Computed values

Sc2Ti2Sn2O in I4/mmm, neutral interstitial N atom (N_i), 35 atoms per supercell / DFT (LDA) / electronic density of states near the Fermi level (within about 0.4 eV) 0.776 states/eV per atom
tetragonal dichromium boride, O at the B position (O_B), 25% O-doped / DFT-r2SCAN / electronic density of states near the Fermi level (within about 0.4 eV) 0.827 states/eV per atom
Zr2Co3Al in P63/mmc / PBEsol+SOC / electronic density of states near the Fermi level (within about 0.4 eV) 0.979 states/eV per atom
AuSn3Sb in P21/c / DFT-r2SCAN / electronic density of states near the Fermi level (within about 0.4 eV) 0.403 states/eV per atom
Au12CuIn3 in P4/mmm, neutral In-on-Au antisite (site 1 of 5), 32-atom cell / DFT-PBEsol (remark: doubtful) / electronic density of states near the Fermi level (within about 0.4 eV) 0.344 states/eV per atom
anticotunnite dimagnesium silicide, Ge at the Si position (Ge_Si), substituted fraction x = 1/16 / r2SCAN+SOC / electronic density of states near the Fermi level (within about 0.4 eV) 0.168 states/eV per atom
Ca2Pt3Sb in R-3m, neutral Sb-on-Pt antisite (Sb_Pt), 24 atoms per supercell / MS1 / electronic density of states near the Fermi level (within about 0.4 eV) 0.384 states/eV per atom
RuCo2GeSi2 in P4mm / TASK / electronic density of states near the Fermi level (within about 0.4 eV) 0.378 states/eV per atom / spin polarisation in the vicinity of the Fermi level -37.66 % / largest single-site spin moment (m_max) 0.998 Bohr magnetons
Y3Pd2Zn in P-3m1 / DFT-PBEsol / electronic density of states near the Fermi level (within about 0.4 eV) 0.673 states/eV per atom
Pt2Sn in I4/mmm, Pd substituting for Pt, 1 in 16 / DFT-PBEsol / electronic density of states near the Fermi level (within about 0.4 eV) 0.360 states/eV per atom
MnFe15 in Pm-3m, neutral Fe vacancy (V_Fe) (site 1 of 4), 32 atoms per supercell / DFT-PBEsol / electronic density of states near the Fermi level (within about 0.4 eV) 1.069 states/eV per atom / spin polarisation in the vicinity of the Fermi level 30.31 % / total magnetic moment per cell 61.89 Bohr magnetons / largest single-site spin moment (m_max) 2.342 Bohr magnetons
Co5Pd3 in I4/mmm / DFT-r2SCAN / electronic density of states near the Fermi level (within about 0.4 eV) 0.858 states/eV per atom / spin polarisation in the vicinity of the Fermi level -70.83 % / elastic modulus C11 366.4 GPa / elastic modulus C12 63.98 GPa / elastic modulus C13 147.4 GPa / elastic modulus C33 275.3 GPa